First-principles data

Al-ended 312 MAX-type Ti₃AlC₂(0001) with a Cr(110) overlayer by r²SCAN+rVV10 => reversible work per unit area to separate the interface into two free surfaces 3.47 J m-2, interfacial work of adhesion (bounded above by 2γ of the metal) 3.47 J m-2, equilibrium interfacial distance d_0 2.15 Å